{"compound": "NiSi", "space_group": "Pnma", "system": "Br trapped at a vacancy of Si, Br next to 6 Ni and 2 Si, including the vacancy's formation, Br taken from Br2 gas, removed Si referred to the pure element", "method": "r2SCAN", "remark": "not checked against measurements", "heat of solution without zero-point correction [eV]": 3.18, "dissolution energy including zero-point vibrational energy [eV]": 3.20}
{"compound": "*HCOOH → *HCOO + *H on (CH₃)₃CN*-precovered Mo(321), 3.0 (CH₃)₃CN* nm⁻²", "system": "simulation cell of 1.67 nm² in the surface plane", "method": "rev-vdW-DF2", "remark": "this method missed its lab check on clean surfaces' barriers; the layer has a lower arrangement that the search missed; counts from the reactant's rearranged layer; the search may have missed a lower arrangement of the layer; any barrier to entering the layer is left out", "TS energy vs. gas-phase reactant [eV]": -0.98}
{"compound": "Ga_Ni defect at a site 1.7 Å under the (100) surface of ferromagnetically ordered Ni", "method": "rev-vdW-DF2", "remark": "this method missed its lab check on pure metals", "substitution energy ΔE_sub (Ga source: GaH₃ gas minus 3/2 H₂, Ni sink: bulk ferromagnetic Ni) [eV]": -2.46, "E_seg (vs. equivalent site 5.2 Å deep, negative when this site is preferred) [eV]": 0.07}
{"compound": "amorphous In-Ga-Zn-O (In:Ga:Zn = 1:3:6)", "system": "In atom (bonded to 6 O; to 5 O without the defect; 2.75 Å from the defect) at interstitial H (charge -1; as a hydroxyl; nearest metals Zn at 2.5 Å, Zn at 2.6 Å, In at 2.7 Å, In at 2.8 Å and In at 3.1 Å)", "method": "r2SCAN", "remark": "such values missed their lab check, which had only other elements; a learned potential made the glass; metals trap two of the electrons, and in HSE06 such forms are almost never as stable as charge +1", "nuclear quadrupole interaction constant C_Q(¹¹⁵In) [MHz]": 277, "asymmetry parameter of the nuclear quadrupole interaction": 0.75}
{"compound": "hydroxylated anatase TiO₂(001) surface (4.7 terminal OH/nm²)", "system": "C atom (in C11H19O2Ti; bonded to 3 H and C; 4.4 Å above the adsorbate-free surface's top heavy atom; one of 3 alike) of the adsorbed product of the step O-Ti(C5Me5)(OMe)2* + H2O → O-Ti(C5Me5)(OH)(OMe)* + MeOH (earlier: Ti(C5Me5)(OMe)3 binds at O-H and loses OMe as MeOH), θ = 0.78 nm⁻²", "method": "r2SCAN ΔSCF on r2SCAN+rVV10 geometries", "remark": "not checked against measurements; the real surface's full reconstruction is left out; the product may have lower forms", "core-level C 1s binding-energy shift (relative to C bonded to 3 H and C in gaseous Ti(C5Me5)(OMe)3) [eV]": 0.91, "initial-state part of the C 1s shift (relative to C bonded to 3 H and C in gaseous Ti(C5Me5)(OMe)3) [eV]": 1.65, "final-state (screening) part of the C 1s shift (relative to C bonded to 3 H and C in gaseous Ti(C5Me5)(OMe)3) [eV]": -0.74}
{"compound": "Mn 2-mer on clean Si(100) reconstructed p(2×2) with buckled dimers", "system": "no reaction with the surface", "method": "PBEsol", "remark": "the same calculation in r2SCAN+rVV10 missed its lab check; may include a change of the surface itself; an atom lies within the surface", "energy of the non-flat (heaped or upright) geometry referenced to the flat-lying geometry [eV]": 0.54}
{"compound": "fluorinated bixbyite In₂O₃(111) with 3.4 F/nm²", "system": "ligand transfer F* + Ga(NMe2)3 → NMe2* + GaF(NMe2)2, which hands NMe2 to a top In atom (originally bonded to 3 O and 3 F), lateral cell area of 1.78 nm²", "method": "r2SCAN+rVV10", "remark": "this method missed its lab check on barriers; a higher saddle may lie on the way", "ETS relative to the separated reactants [eV]": -0.88}
{"compound": "indium gallium oxide (amorphous, 1 In per 5 Ga)", "system": "O atom (bonded to 3 Ga; 2.45 Å from the defect) at interstitial H (charge -1; as a hydroxyl; nearest metals Ga at 2.4 Å, Ga at 2.5 Å, Ga at 2.5 Å, Ga at 2.7 Å and Ga at 2.8 Å)", "method": "r2SCAN", "remark": "such values missed their lab check; a learned potential made the glass; metals trap two of the electrons, and in HSE06 such forms are almost never as stable as charge +1", "C_Q(¹⁷O) [MHz]": 5.65, "asymmetry parameter of the nuclear quadrupole interaction": 0.42}
{"compound": "a Ge dangling bond (backed by two Ge and one O) near the interface of GeO2 on Ge(001)", "system": "0.9 Å into the Ge from interface 1, total charge 0, reaction: among the atoms of Ge-H + HCl, a step that breaks Ge-H and O-H and forms Ge-Cl and H-H", "method": "HSE06", "remark": "one path at one site in one model; the products have a lower arrangement; not checked against measurements", "EFS − EIS [eV]": 1.06}
{"compound": "an extra Ru atom in amorphous TiSi2O6", "system": "charge +3, mean over cells' lowest sites", "method": "r2SCAN", "remark": "a learned potential made the glass", "Bader effective charge of Ru, positive for electron loss [e]": 1.58, "total magnetic moment [Bohr magnetons]": 1}
{"compound": "homogeneous gas reaction in which IrH(CO)₃ oxidatively adds CH₃OH to afford IrH₂(CH₃O)(CO)₃", "method": "r2SCAN-D4//ωB97X-D3(BJ)", "remark": "the same calculation in ωB97M-V missed its lab check on activation energies", "singlet TS enthalpy relative to isolated reactants (T = 298 K) [kJ mol⁻¹]": 105.3}
{"compound": "tetragonal N₃Nb₄", "space_group": "I4/mmm", "system": "Clᵢ center, ground-state configuration, Cl adjacent to 6 Nb and 12 N, Cl₂ gas as the Cl reservoir", "method": "r2SCAN", "remark": "not checked against measurements", "heat of solution without zero-point correction [eV]": 2.50, "dissolution energy including zero-point vibrational energy [eV]": 2.54}
{"compound": "Al2Sc", "space_group": "Fd-3m", "system": "free-standing 1.07 nm thick (100) film, 11 atomic layers, both faces Al-terminated", "method": "r2SCAN", "remark": "this method missed its lab check on elements' work functions", "electron work function [eV]": 4.30}
{"compound": "α-quartz O₂Si", "space_group": "P3₂21", "system": "nearest-neighbor Naᵢ–B(Si) pair, charge +1, spin 1/2, about C1 symmetry, nucleus: Si with 4 O at 1.61 to 1.62 Å, 3.82 Å from the atom with the most spin", "method": "DD-PBE0 on HSE06 geometries", "remark": "not fully relaxed; the isotropic part lacks core polarization", "²⁹Si a_iso [MHz]": 0.79, "anisotropic ²⁹Si hyperfine constant b (A∥ = a + 2b) [MHz]": -0.41}
{"compound": "*HCOOH → *COOH + *H on CO*-precovered Ru(10-15), 8.9 CO* nm⁻²", "system": "simulation cell of 1.35 nm² in the surface plane", "method": "harmonic transition-state theory on rev-vdW-DF2", "remark": "this method missed its lab check on clean surfaces' barriers; the layer rearranges into a higher form than its reference, and a lower one may exist; the barrier may be too high, as the path starts above the reactants' lowest state; the search may have missed a lower arrangement of the layer", "log10 of the rate constant of the forward reaction in s⁻¹ at 200 °C": 8.1, "log10 of the rate constant of the forward reaction in s⁻¹ at 300 °C": 8.9, "log10 of the rate constant of the forward reaction in s⁻¹ at 400 °C": 9.5, "log10 of the backward rate constant in site⁻¹ s⁻¹ at 300 °C and unit coverages": 7.6}
{"compound": "surface-fluorinated α-Al₂O₃(0001), 10.2 F nm⁻²", "system": "top Al atom (originally bonded to 3 F and 3 O) carrying 1 py (py = pyridine), rebuilt surface geometry, in-plane cell area 1.37 nm²", "method": "r2SCAN+rVV10", "remark": "a state may be metastable; the surface has many rebuilt forms, and lower ones may exist", "outward atomic displacement of Al [Å]": 0.09}
{"compound": "gaseous Ni(SiHCl2)(tmeda)Cl", "system": "tmeda: tetramethylethylenediamine", "method": "r2SCAN-D4//ωB97X-D3(BJ)", "singlet–triplet splitting E(T) − E(S) [kJ mol⁻¹]": 26.5}
{"compound": "monoclinic ZrO2", "space_group": "P21/c", "system": "C on O's site next to Ge on Zr's site, charge +1, spin 1/2, on the O site with 4 Zr at a mean 2.21 Å, about C1 symmetry, nucleus: Zr with 7 O at 2.02 to 2.33 Å, 3.24 Å from the atom with the most spin", "method": "r2SCAN on HSE06 geometries", "remark": "this charge is never the stable one; the isotropic part lacks core polarization; in a test radical the isotropic part was over 25% off the all-electron value", "⁹¹Zr dipolar hyperfine term T (A∥ = a_iso + 2T) [MHz]": -1.40}
{"compound": "cubic W", "space_group": "Pm-3n", "system": "gold diffusion by exchange with a vacancy, on the W sublattice, in a pair with one W vacancy", "method": "optB86b-vdW on r2SCAN geometries", "remark": "the same calculation in r2SCAN missed its lab check on differences between solutes", "diffusion activation energy at the equilibrium vacancy concentration [eV]": 6.40, "activation energy for diffusion with a frozen-in vacancy concentration [eV]": 2.79}
{"compound": "vacant O site near the boundary between non-crystalline ZrO₂ and non-crystalline Al₂O₃", "system": "z = 0.1 Å into a-Al₂O₃ (z = 0 at interface 1), bonding neighbors: 2 Al, 1 Zr", "method": "HISS", "remark": "one site in one model; the same calculation in HSE06 missed its lab check", "effective correlation energy U_eff at charge state 0 [eV]": 1.12, "effective correlation energy U_eff at charge state -1 [eV]": 0.67}
{"compound": "gallium zinc oxide (amorphous, 2 Ga per 1 Zn)", "system": "O atom (bonded to 1 Ga and 2 Zn at 1.84 to 1.93 Å), no defects, quench #8", "method": "r2SCAN with semicore states", "remark": "such values missed their lab check; a learned potential made the glass", "C_Q(¹⁷O) [MHz]": 5.00}
{"compound": "perovskite (BaTiO₃)_8 containing 1 Ti-site Ta and 1 O-site N", "system": "lowest-energy configuration found, zero stress, space group Cm, pseudocubic axes with a ≤ b ≤ c", "method": "LDA", "remark": "not checked against measurements; the cell is polar, so this may be a frozen ferroelectric's response; includes local shifts around the defects", "ionic polarisation (point-charge model, formal valences) [μC/cm2]": 17.8}
{"compound": "bare InAs(110)", "system": "neutral Ga atom on In's site, 1.57 nm² slab cell", "method": "r2SCAN+rVV10", "q_Bader(Ga), first atomic layer [e]": 0.66, "second-layer Ga Bader charge [e]": 0.73, "Bader atomic charge of Ga in layer 3 [e]": 0.76, "Bader atomic charge of Ga in the fourth atomic layer from the surface [e]": 0.77, "Bader charge of Ga in the sixth atomic layer [e]": 0.78}
{"compound": "the reaction Al(CH3)3* → Al(CH3)2* + CH3* on Al/Sc-terminated Al3Sc(111) precovered with 2.5 (MeCp) per nm²", "system": "2.03 nm² cell", "method": "harmonic transition-state theory on r2SCAN+rVV10//rev-vdW-DF2", "remark": "the same calculation in rev-vdW-DF2 missed its lab check on clean surfaces' barriers; the surface itself rearranges; the layer rearranges into a higher form than its reference, and a lower one may exist; may include a further rebuilding of the surface", "log10 of the rate constant of the forward reaction in s⁻¹ at 200 °C": 6.5, "log10 of the rate constant of the forward reaction in s⁻¹ at 300 °C": 7.2, "log10 of the rate constant of the forward reaction in s⁻¹ at 400 °C": 7.7, "log10 of the backward rate constant in site⁻¹ s⁻¹ at 300 °C and unit coverages": 7.6}